Simulation summary

r²SCAN+rVV10 gives a film of Ti (0001) (P63/mmc) on TaAs2 (10-1) (C2/m) a work of separation of 3.86 J m-2, a shortest nearest-neighbour distance across the interface of 2.46 angstrom and a contact potential Vc of -0.352 eV. r²SCAN+rVV10 gives a film of TaB2 (10-11) (P6/mmm) on TiN (100) (Fm-3m) a work of separation of 1.83 J m-2, a shortest nearest-neighbour distance across the interface of 2.32 angstrom and a contact potential Vc of 1.66 eV. r²SCAN+rVV10 predicts that a film of Ag (111) (Fm-3m) on Zr3GeO8 (101) (I-42m) (remark: this method failed a lab check: work of separation) has a work of separation of 0.940 J m-2. r²SCAN+rVV10 with HSE06 band edges predicts that R-3m KLaS2(0001) on P63/mmc WSe2(0001) has a valence-band edge of the film above that of the substrate of 0.700 eV and a conduction-band edge of the film above that of the substrate of 2.73 eV. r²SCAN+rVV10 with HSE06 band edges gives Pn-3m SiC2N4(110) on Fm-3m KBr(110), fit 2 a valence-band edge of the film above that of the substrate of 0.901 eV and a conduction-band edge of the film above that of the substrate of 0.948 eV. r²SCAN+rVV10 with HSE06 band edges gives the Ge2As2Te5 (0001) (P-3m1)/MoTe2 (0001) (P63/mmc) interface a valence-band edge of the film above that of the substrate of 0.436 eV and a conduction-band edge of the film above that of the substrate of -0.320 eV. r²SCAN+rVV10 gives a film of Fe (110) (Im-3m) on TeO3 (12-32) (R-3c) (remark: this method failed a lab check: work of separation) a work of separation of 4.09 J m-2. r²SCAN+rVV10 predicts that a film of PdCoO2 (01-12) (R-3m) on GaN (0001)A (P63mc) (remark: this method failed a lab check: work of separation) has a work of separation of 1.99 J m-2. r²SCAN+rVV10 predicts that Ca3PI3 (space group I4132) has a shear modulus of 19 GPa and a modulus of elasticity in tension of 47 GPa. r²SCAN+rVV10 with HSE06 band edges predicts that F-43m DyNiSb(110) on P42/mnm SnO2(110) (remark: 4f levels left out) has a valence-band edge of the film above that of the substrate of 3.28 eV and a conduction-band edge of the film above that of the substrate of 0.862 eV. r²SCAN+rVV10 predicts that P-3m1 ZrTe2(0001) on Cmcm Nb2B3(010) has a work of separation of 1.89 J m-2, a shortest nearest-neighbour distance across the interface of 2.85 angstrom and a contact potential Vc of 0.870 eV. a dielectric-dependent hybrid+SOC gives the β-Ga1.25Al0.75O3–β-Ga1.75Al0.25O3 heterointerface, pseudomorphic on β-Ga1.25Al0.75O3(−201) a conduction-band edge of the second layer above that of the first layer of -0.410 eV, a theoretical energy gap of the first layer of 5.95 eV and a theoretical energy gap of the second layer of 5.42 eV. r²SCAN+rVV10 with HSE06 band edges gives the BaTiO3 (100) (P4mm)/RuTe2 (100) (Pa-3) interface a valence-band edge of the film above that of the substrate of -1.35 eV and a conduction-band edge of the film above that of the substrate of 1.23 eV. r²SCAN+rVV10 predicts that a film of Ni3P (101) (I-4) on NbAs2 (10-1) (C2/m) has a work of separation of 2.44 J m-2, a shortest nearest-neighbour distance across the interface of 2.17 angstrom and a contact potential Vc of -0.0765 eV. r²SCAN+rVV10 with HSE06 band edges predicts that ZrRh3 (111) (Pm-3m) deposited on Rb2O (111) (Fm-3m) (remark: this method failed a lab check: a barrier's change between two metals on one substrate) has a Schottky barrier height for electrons of 2.02 eV and a Schottky barrier height for holes of 0.725 eV. r²SCAN+rVV10 predicts that a film of Al (100) (Fm-3m) on AgGaSe2 (110) (I-42d) (remark: this method failed a lab check: work of separation) has a work of separation of 0.820 J m-2.